As1 Fe2 P1 Ra1 [I4mm] was studied in r2SCAN, where its theoretical density equals 6.89 g/cm³, its E$_{compound}$ − E$_{competing}$ phases equals 5 meV per atom, its atomisation energy per atom equals 4.09 eV per atom and its total density of states (TDOS) at E$_{F}$ equals 0.07 per eV per atom.
As1 Mn1 O1 Y1 [P4/nmm] was studied in r2SCAN+rVV10, where its theoretical density equals 4.46 g/cm³, its E$_{compound}$ − E$_{competing}$ phases equals 226 meV per atom and its atomisation energy per atom equals 5.38 eV per atom.
Within r2SCAN, RbCoO2 [I-42d] is found to have a theoretical density of 4.61 g/cm³, an E$_{compound}$ − E$_{competing}$ phases of 12 meV per atom and an atomisation energy per atom of 4.22 eV per atom. When RbCoO2 (orthorhombic, Pbca) is measured, the density is 4.46 g/cm³ (powder, directly measured, not X-ray density).
Ruddlesden-Popper Sr$_{2}$MnO$_{4}$ was studied in r2SCAN, where its theoretical density equals 5.47 g/cm³ and its atomisation energy per atom equals 5.37 eV per atom.
La2 Mn2 O3 Se2 [I4/mmm] was studied in HSE06, where its theoretical density equals 6.06 g/cm³.
Within r2SCAN, Mn2Ni2CuGa [I4mm] is found to have a theoretical density of 8.01 g/cm³, an atomisation energy per atom of 4.01 eV per atom and a total density of states (TDOS) at E$_{F}$ of 0.357 per eV per atom.
high-temperature hexagonal BaAl$_{2}$O$_{4}$ was studied in r2SCAN, where its theoretical density equals 4.07 g/cm³, its E$_{compound}$ − E$_{competing}$ phases equals -20 meV per atom and its atomisation energy per atom equals 6.26 eV per atom. As measured, BaAl2O4 (P63) has a density of 3.99 g/cm³.
Within r2SCAN, Mn1 Ni1 Zn1 [P$\bar{4}$m2] is found to have a theoretical density of 7.83 g/cm³, an E$_{compound}$ − E$_{competing}$ phases of 34 meV per atom, an atomisation energy per atom of 3.32 eV per atom and a total density of states (TDOS) at E$_{F}$ of 0.29 per eV per atom.
Al2 Ba1 O5 Sr1 [P4/mmm] was studied in r2SCAN, where its theoretical density equals 5.30 g/cm³, its E$_{compound}$ − E$_{competing}$ phases equals 142 meV per atom and its atomisation energy per atom equals 5.91 eV per atom.
Cl6 Mn1 Mo2 [P4$_{2}$/mmc] was studied in r2SCAN+U, where its theoretical density equals 3.41 g/cm³ and its E$_{compound}$ − E$_{competing}$ phases equals 237 meV per atom.
Cu1 Ni3 O4 [I4/mmm] was studied in r2SCAN, where its theoretical density equals 6.93 g/cm³, its atomisation energy per atom equals 4.66 eV per atom and its total density of states (TDOS) at E$_{F}$ equals 0.447 per eV per atom.
Within r2SCAN, KCuCoS2 [I-4m2] is found to have a theoretical density of 3.83 g/cm³, an E$_{compound}$ − E$_{competing}$ phases of -6 meV per atom and an atomisation energy per atom of 3.82 eV per atom.
Mn1 Ni1 Sn1 [Cmcm] was studied in r2SCAN, where its theoretical density equals 8.38 g/cm³, its E$_{compound}$ − E$_{competing}$ phases equals 18 meV per atom, its atomisation energy per atom equals 3.89 eV per atom and its total density of states (TDOS) at E$_{F}$ equals 0.27 per eV per atom.
Within r2SCAN+U, F6 Fe2 Rb1 [P4$_{2}$/mmc] is found to have a theoretical density of 3.91 g/cm³ and an E$_{compound}$ − E$_{competing}$ phases of 25 meV per atom.
Ga1 Mn2 Si1 Y2 [P4mm] was studied in PBE, where its theoretical density equals 5.51 g/cm³, its E$_{compound}$ − E$_{competing}$ phases equals 80 meV per atom, its atomisation energy per atom equals 4.33 eV per atom and its total density of states (TDOS) at E$_{F}$ equals 1.15 per eV per atom.
Fe2 Mn1 Se3 [I$\bar{4}$m2] was studied in r2SCAN, where its theoretical density equals 4.78 g/cm³, its E$_{compound}$ − E$_{competing}$ phases equals 95 meV per atom and its atomisation energy per atom equals 3.85 eV per atom.
C1 Ca4 Mn4 Si3 [P4mm] was studied in r2SCAN, where its theoretical density equals 3.40 g/cm³, its atomisation energy per atom equals 3.91 eV per atom and its total density of states (TDOS) at E$_{F}$ equals 0.044 per eV per atom.
Within r2SCAN, Bi1 Ca1 Cs1 [P4/nmm] is found to have a theoretical density of 4.64 g/cm³, an E$_{compound}$ − E$_{competing}$ phases of -128 meV per atom and an atomisation energy per atom of 2.61 eV per atom.
As1 Mn1 O1 Sc1 [P4/nmm] was studied in r2SCAN+rVV10, where its theoretical density equals 4.15 g/cm³, its atomisation energy per atom equals 5.31 eV per atom and its total density of states (TDOS) at E$_{F}$ equals 0.08 per eV per atom.
Within r2SCAN, Be4 Co3 S7 [R3m] is found to have a theoretical density of 3.27 g/cm³, an E$_{compound}$ − E$_{competing}$ phases of 36 meV per atom and an atomisation energy per atom of 4.46 eV per atom.
Co2 K1 S2 [I4/mmm] was studied in r2SCAN, where its theoretical density equals 3.98 g/cm³, its E$_{compound}$ − E$_{competing}$ phases equals 17 meV per atom, its atomisation energy per atom equals 3.98 eV per atom and its total density of states (TDOS) at E$_{F}$ equals 0.38 per eV per atom.